Simulation summary

formula  space group  method  IP (G0W0, most stable surface) [eV]  depth of the G0W0 quasiparticle conduction band edge below the vacuum level [eV]
Mg2S2SeZn (110) surface  Cmc2_1  band alignment in G0W0 (on r2SCAN's bands)  7.82  3.20